DFT results

[transition-state theory on HSE06-D3(BJ)//r²SCAN+rVV10] amorphous WO3 with 4.1 OH/nm² (model of the native oxide on W), reaction O-H* + Hf(NO3)4 → O-Hf(NO3)3* + HNO3, 1.46 nm² cell, gas at 10 Pa (remark: r2SCAN+rVV10 missed its lab check on sticking probabilities; a higher saddle may lie on the way; an upper limit; no saddle was found; one patch of a glass that a learned potential made; the path is probably at a poor site): log10 of the reaction probability at 250 °C = 0.0
[rev-vdW-DF2] the reaction Al(C2H5)3Cl* → Al(C2H5)2Cl* + C2H5* on Al/Ni-terminated NiAl(110) (remark: this method puts whole depositions too far uphill): reaction energy relative to isolated adsorbed species, without coadsorbate interactions = -0.44 eV
[r²SCAN] amorphous In-Ga-Zn-O (In:Ga:Zn = 3:2:1), O atom (bonded to 2 In and 1 Ga; to 2 In, 1 Ga and 1 Zn without the defect; 2.68 Å from the defect) at an O vacancy (charge +2; the missing O was bonded to 2 In and 1 Zn; nearest metals In at 2.3 Å, In at 2.6 Å, Zn at 2.8 Å, Ga at 2.9 Å and Ga at 3.4 Å) (remark: not checked against measurements; a learned potential made the glass; without the cell's charged background, about 0.2 eV higher per unit of positive charge; with the core hole its sign may differ): initial-state O 1s core-level shift (CLS) from the mean O binding energy in the defect-free film = -0.22 eV, initial-state oxygen 1s core-electron binding energy minus that of the same atom without the defect = 0.16 eV
[ωB97M-V/C-PCM//B3LYP-D4] Si–C scission (cluster: Si(OH)F2-CH3, model for: low-k OSG, etchant: aq. OH⁻), 3 further explicit waters, etchant at 1 mol/L, associative path (remark: this method missed its lab check): Gibbs free energy barrier at 25 °C (largest rise from the reactants or any preceding minimum) = 147.6 kJ/mol, decadic logarithm of the Eyring–Polanyi rate per bond in s⁻¹ at 25 °C with etchant at 1 mol dm⁻³ = -13.1
[RPBE ΔSCF on r²SCAN+rVV10 geometries] ruthenium (0001) bearing a complete H adlayer in the fcc positions, C atom (in C6H12; bonded to H and 2 C, and to Ru of the surface; C-C 1.49 to 1.53 Å, C-surface Ru 2.17 Å) of reacted 3-hexyne (turned into C6H11 (with H from the slab, on H and Ru)), coverage 0.99 per nm² (remark: not checked against measurements; other products may be lower): core-level C 1s binding-energy shift (relative to C bonded to 2 C in gaseous hexyne, after adding the adsorbate-free surface's work function) = -1.65 eV
[r²SCAN] Si in Fd-3m, (111) cleavage through a layer of interstitial H, 1.95 H per nm² or 1 per 4 primitive cells of the plane, neutral cell, cut between atomic planes 2.36 Å apart (remark: may be of another magnetic state): tensile stress across the cleavage plane when rigidly opened by 0.25 Å = 14.3 GPa, tensile stress across the cleavage plane when rigidly opened by 0.45 Å = 17.2 GPa, tensile stress across the cleavage plane when rigidly opened by 0.55 Å = 17.5 GPa, tensile stress across the cleavage plane when rigidly opened by 0.65 Å = 17.3 GPa, tensile stress across the cleavage plane when rigidly opened by 0.9 Å = 15.6 GPa, tensile stress across the cleavage plane when rigidly opened by 1.4 Å = 10.7 GPa
[one-shot HSE06 on r²SCAN+rVV10 orbitals and geometries] antipolar Pbca Hf0.5Zr0.5O2 (010) slab in vacuum (6 cation layers), indexed on a 10.0 × 5.2 × 5.1 Å cell, Hf and Zr in alternate planes, with 2 H2O taken up on each face per 51 Å² cell (remark: not checked against measurements; sensitive to the arrangement of H; the k-mesh can miss a band edge): EA (bulk band edge, higher-vacuum-level surface) = 2.40 eV, E_vac − E_CBM(bulk) at the face with the lower vacuum level = 2.15 eV
[one-shot HSE06 on r²SCAN+rVV10 orbitals and geometries] unsupported 4-cation-layer slab model of the brookite TiO2 (210) surface, indexed on a 9.2 × 5.4 × 5.1 Å cell, bare (remark: not checked against measurements; one-shot gaps come out too wide in this compound; the k-mesh can miss a band edge): mean electron affinity χ of the two faces, referenced to the bulk conduction band minimum = 3.98 eV
[r²SCAN] vacancy-compensated Nd-doped HfO2 (monoclinic, P21/c) with 6.25% Nd on cation sites and 1.56% vacancies on O sites, clamped to the polar phase's (111) plane at +2% biaxial strain, in its own lowest orientation, one quasi-random Hf30Nd2O63 cell (remark: not checked against measurements; 4f levels left out): computed bandgap (counting any defect levels) = 4.1 eV
[ωB97M-V//ωB97X-D3(BJ)] gas-phase dissociation GaMe(NEt2)⁺ → GaMe⁺ + NEt2 (remark: not checked against measurements): dissociation energy D_0 = 3.61 eV
[LAK on r²SCAN geometries] melt-quenched amorphous InGaZnO4 (quench rate 270 K/ps), Ga atom (bonded to 4 O; 3.24 Å from the defect) at an O vacancy holding two H (charge +2; as one H on metal and a hydroxyl; the missing O was bonded to 2 In and 2 Ga; nearest metals Ga at 1.8 Å, In at 2.0 Å, Ga at 2.4 Å, In at 2.6 Å and In at 3.7 Å) (remark: such values missed their lab check; a learned potential made the glass): gallium-71 quadrupolar coupling C_Q = -11.3 MHz
[HSE06 ΔSCF on r²SCAN+rVV10 geometries] low-cristobalite SiO2 (101) facet terminated by single silanols at 4.9/nm², N atom (in a molecule with no bond to the surface; bonded to H and 2 Si; accepting an H bond from O) of intact adsorbed SiMe3(NHSiMe3), coverage 0.61 per nm² (remark: its lab check passed, but had no case like this): N 1s binding energy (referenced to the vacuum level of the adsorbate-free surface, calibrated to one measured line) = 403.59 eV
[ωB97M-V/SMD//B3LYP-D4] the aqueous cleavage of the Si-N bond of Si(NHSiH3)2(NH2)-NHSiH3 (a cluster model of silicon nitride) by HF with H3O⁺, 3 further explicit waters, etchant at 1 mol/L, its parts already together, associative path (remark: this method missed its lab check; in ωB97M-V/SMD it lies below a neighboring minimum, so is no barrier from that side): Gibbs free energy of the second transition state (H transfer) relative to the separated reactants at 25 °C = -57.6 kJ/mol
[LAK on r²SCAN geometries] amorphous In-Ga-Zn oxide (In:Ga:Zn = 4:1:1), O atom (bonded to 2 In, 1 Ga and 1 Zn at 1.86 to 2.47 Å), defect-free, quenched sample 3 (remark: such values missed their lab check; a learned potential made the glass): nuclear quadrupole coupling constant C_Q of ¹⁷O = 2.14 MHz
[DD-RSH-CAM] 4H-SiC, Si-site Ba (Ba_Si), on the 2a site with 4 C neighbours at a mean 1.88 Å: photoluminescence linewidth at 300 K for recombination of a conduction-band electron with the defect in charge state 0 = 0.43 eV
[r²SCAN] (100) twinning interface in monoclinic ZrO2 (remark: not checked against measurements): W_sep (work of separation) = 3.38 J m-2
[dielectric-dependent r²SCAN hybrid on r²SCAN geometries] GaSb in F-43m, 90-degree Shockley partial, Burgers vector 1/6⟨112⟩, line along ⟨110⟩, glide plane (111), core structure: glide set, with the single-period reconstruction, dipole array with cores 21 Å apart (remark: not checked against measurements; the cell has little or no gap, so it may not be converged; an electronic state is unsure): average line energy of the Ga- and Sb-terminated dislocation cores, sum of core, elastic strain and fault terms = 0.470 eV/Å
[LAK on r²SCAN geometries] a-In-Zn-O (cation ratio In:Zn = 1:1), In atom (bonded to 5 O and 1 H; to 6 O without the defect; 2.20 Å from the defect) at interstitial H (charge -1; as H on metal; nearest metals Zn at 1.7 Å, Zn at 1.8 Å, In at 2.2 Å, Zn at 3.3 Å and Zn at 3.3 Å) (remark: such values missed their lab check, which had only other elements; a learned potential made the glass; usually not the lowest form at this charge; includes a lasting rearrangement of the glass): ¹¹⁵In C_Q = 61 MHz
[r²SCAN with half a core hole] amorphous In-Ga-Zn-O (In:Ga:Zn = 4:2:3), O atom (neighbours Ga at 1.85 Å (which has 4 O), Ga at 1.85 Å (4 O), In at 2.21 Å (6 O)), defect-free, quenched sample 2, 1 eV broadening, energy scale calibrated to ZnO's measured peak (remark: not checked against measurements; a learned potential made the glass): O K-edge absorption cross section at the 1st of 3 peaks = 1.01 Mb, peak absorption cross section at the oxygen K edge (2nd peak out of 3) = 1.28 Mb, peak absorption cross section σ_peak at the oxygen K edge (3rd peak out of 3) = 0.42 Mb
[ωB97X-D3(BJ)] gaseous pyridazine⁻, doublet, anion of: pyridazine (remark: more diffuse functions might bind the anion more; the ion is at best metastable): ZPE = 1.955 eV
[r²SCAN on HSE06 geometries] α-Al2O3, complex of a native O interstitial and a native O interstitial (O_i–O_i), charge +1, spin 1/2, about C1 symmetry, nucleus: Al with 5 O at 1.77 to 2.11 Å, 2.48 Å from the atom with the most spin (remark: the sign means little, as η is near 1): ²⁷Al nuclear quadrupole coupling constant (NQCC) = -7.25 MHz
[LAK on r²SCAN geometries] zinc-blende SiC (3C, F-43m) with 3.12% Al substitution on the Si sublattice (1.5×10²¹ dopants/cm³), periodic array of neutral dopants, at the undoped r2SCAN lattice, no spin-orbit coupling (remark: the same calculation in HSE06 missed its lab check): optical (conductivity) effective mass of holes = 0.753 m₀, bare plasma energy = 1.66 eV
[r²SCAN] polar orthorhombic (Pca21) ZrO2 with Co on 9.38% of the cation sites and compensating vacancies on 4.69% of the O sites, stress-free, one quasi-random Zr29Co3O61 cell: mean strain-clamped static permittivity, electronic plus ionic = 24.2, static k value along the long a-axis at fixed strain = 21.8, static dielectric constant along b at fixed strain = 24.7, clamped static relative permittivity along the polar axis c = 26.2
[GGA-PBEsol] V3CP in Cmcm, r2SCAN structure, axes a < c < b: ballistic conductance per unit area across the (001) plane = 0.765 ×10¹⁵ S/m², ballistic conductance per unit area across the (100) plane = 0.698 ×10¹⁵ S/m², ballistic conductance per unit area across the (010) plane = 0.469 ×10¹⁵ S/m², ballistic conductance per unit area across the (110) plane = 0.676 ×10¹⁵ S/m², ballistic conductance per unit area across the (101) plane = 0.730 ×10¹⁵ S/m², ballistic conductance per unit area across the (011) plane = 0.684 ×10¹⁵ S/m²
[r²SCAN + Landauer transport] Zn at the Σ5 (210)[001] symmetric tilt grain boundary in bcc Mo, substituting for Mo, 1.13 solute atoms per nm² (remark: this method missed its lab check on pure metals' clean boundaries; may not be converged): ΔRA relative to the clean boundary = 0.003 fΩ m², RA product = 0.949 fΩ m², average electron reflection coefficient = 53.5 %, Landauer conductance divided by cross-sectional area = 0.5636 ×10¹⁵ S/m²
[r²SCAN+rVV10] H-terminated Si0.5Ge0.5(100)-(2×1) (one H per dimer atom) after adsorption of 0.8 O atoms/nm², removal of one surface atom as GeO(g), 1.23 nm² cell (remark: not checked against measurements; a rebuilt layer, which a real surface needn't reach; an upper bound; one random arrangement of the alloy): ΔE_removal at the most favorable site found, with any ligands drawn from the surface = 4.77 eV
[PBE0-D3(BJ)//ωB97X-D3(BJ)] the gas-phase ion-pair formation e⁻ + Rh(NH3) → Rh⁻ + NH3⁺ + e⁻ (remark: not checked against measurements; an atom's spin-orbit lowering may be too small): thermochemical threshold E_th(0 K) = 9.87 eV
[r²SCAN] bixbyite In2O3 in Ia-3, Pt on In's site, in its lowest form at each charge (remark: not checked against measurements): charge-state +1 relaxation volume, Fermi level pinned to the valence band edge = -5.0 Å^3, defect relaxation volume in charge state +1 at E_F = E_CBM = 0.4 Å^3, rate of change of the formation energy with equibiaxial tensile strain in (001), charge +1, Fermi level at the top of the valence band = 53 meV/%, strain sensitivity of the defect formation energy under [110] uniaxial tensile stress, signed minimum over orientations (q = +1, Fermi level at VBM) = 17 meV/%, upper limit over orientations of the formation energy vs. tensile strain slope, uniaxial stress along [110], charge +1, Fermi energy at the valence band edge = 18 meV/%
[r²SCAN] Ia-3 phase of In2O3 in which molybdenum substitutes for 6.25% of the indium atoms (1.9×10²¹ dopants per cm³), periodic array of neutral dopants, site beside 6 O, at the undoped r2SCAN lattice, site symmetry -3, no spin-orbit coupling (remark: not checked against measurements; another form is close in energy, and other methods may prefer it; dopant states pin the Fermi level, so the carrier count is an estimate): E_F − E_C (rigid-band approximation, undoped host at the same electron concentration) = 0.537 eV, N(E_F) of the undoped host with rigid bands filled to the same electron concentration = 6.9e+20 per eV per cm³
[PBE0-D3(BJ)] gas-phase reaction Ti(OMe)3(OiPr) → TiH(OMe)3 + Me2CO: absolute value of the TS imaginary frequency = 110 cm-1, d_TS(C-H), breaking bond = 2.150 Å, d_TS(Ti-O), breaking bond = 2.339 Å, interatomic distance between titanium and hydrogen in the transition state, for the bond that forms = 1.744 Å
[ωB97M-V/SMD//B3LYP-D4 with no outer waters] molecule of C5H9NO4 in an aqueous environment, singlet, protonated at amine N and carboxyl O; ligand, in any protonation state: L-glutamate: HOMO level = -9.943 eV, ε_LUMO (orbital may be diffuse) = 0.902 eV, continuum-model energy of solvation = -165.8 kJ/mol, electric dipole moment (μ) = 13.66 D
[PBE0-D3(BJ)] gas-phase reaction SiCl4(NHMe2) → SiCl4 + HNMe2: Si-N bond distance to the departing ligand in the reactant complex = 2.128 Å, total bond order to the leaving ligand (Wiberg-Mayer analysis) = 0.40, relaxed force constant of the cleaved bond, before cleavage = 50 N/m, atoms-in-molecules (AIM) charge on the leaving ligand in the reactant = 0.07 e, D_e to unrelaxed fragments = 148 kJ/mol